{"compound": "GeSnO₂", "space_group": "P2₁/m", "method": "MACE-MPA-0 (machine-learned potential)", "remark": "doubtful: it includes the strain energy of another functional's geometry", "E_form [eV per atom]": -1.28}
{"compound": "HfTi₂SiO₈", "space_group": "C2/m", "method": "PW91", "remark": "doubtful: it includes the strain energy of another functional's geometry", "E_form [eV per atom]": -3.05}
{"compound": "ScGaAlN₃", "space_group": "Imm2", "method": "PBE", "E_form [eV per atom]": -0.98}
{"compound": "VZrCN", "space_group": "R3m", "method": "TPSS", "remark": "doubtful: it includes the strain energy of another functional's geometry", "E_form [eV per atom]": -1.06}
{"compound": "Zr₄CBi₄", "space_group": "I4/mmm", "method": "SCAN", "remark": "doubtful: it includes the strain energy of another functional's geometry", "E_form [eV per atom]": 0.17}
{"compound": "AlCd2InO5", "space_group": "P63/mmc", "method": "SevenNet-0 (machine-learned potential)", "E_form [eV per atom]": -1.47}
{"compound": "Na6BiSbO8", "space_group": "P2", "method": "PBEsol", "E_form [eV per atom]": -1.59}
{"compound": "Sn₂S₂SeTe", "space_group": "P3m1", "method": "PBE+D3(BJ)", "E_form [eV per atom]": -0.34}
{"compound": "Fe₂PtPd", "space_group": "Pmm2", "method": "r2SCAN", "remark": "doubtful: it includes the strain energy of another functional's geometry", "E_form [eV per atom]": -0.20}
{"compound": "TaNbCN", "space_group": "Pmm2", "method": "PBEsol", "E_form [eV per atom]": -0.81}
{"compound": "MnZn3", "space_group": "P63/mmc", "method": "PBEsol", "E_form [eV per atom]": 0.01}
{"compound": "ZrGeO₄", "space_group": "P4̄m2", "method": "LAK", "remark": "doubtful: it includes the strain energy of another functional's geometry", "E_form [eV per atom]": -2.57}
{"compound": "Ru₂C₃", "space_group": "P6₃/mmc", "method": "LAK", "remark": "doubtful: it includes the strain energy of another functional's geometry", "E_form [eV per atom]": 0.58}
{"compound": "Ti₂W₃CN₄", "space_group": "P3m1", "method": "revPBE", "remark": "doubtful: it includes the strain energy of another functional's geometry", "E_form [eV per atom]": -0.64}
{"compound": "In7AlN8", "space_group": "Pm", "method": "PET-OMAD-S (machine-learned potential)", "E_form [eV per atom]": -0.17}
{"compound": "CeAuSn", "space_group": "P63mc", "method": "PBEsol", "E_form [eV per atom]": -0.71}
{"compound": "FeNiO₂", "space_group": "Imma", "method": "LDA", "remark": "doubtful: it includes the strain energy of another functional's geometry", "E_form [eV per atom]": -0.91}
{"compound": "CoIr₂Si₆", "space_group": "P3̄m1", "method": "RPBE", "remark": "doubtful: it includes the strain energy of another functional's geometry", "E_form [eV per atom]": -0.41}
{"compound": "Al₂AsP", "space_group": "Imm2", "method": "PET-OMAD-S (machine-learned potential)", "E_form [eV per atom]": -0.10}
{"compound": "BaPbF2Br2", "space_group": "R-3m", "method": "SevenNet-0 (machine-learned potential)", "E_form [eV per atom]": -2.17}
{"compound": "KLaSn₂O₆", "space_group": "Fm3̄m", "method": "r2SCAN", "E_form [eV per atom]": -2.28}
{"compound": "W₂MoO₆", "space_group": "P3m1", "method": "r2SCAN+rVV10", "E_form [eV per atom]": -2.09}
{"compound": "W₂MoSnS₈", "space_group": "P6̄m2", "method": "PBE", "remark": "doubtful: it includes the strain energy of another functional's geometry", "E_form [eV per atom]": -0.55}
{"compound": "NiAg", "space_group": "P6̄m2", "method": "PBE", "remark": "doubtful: it includes the strain energy of another functional's geometry", "E_form [eV per atom]": 0.34}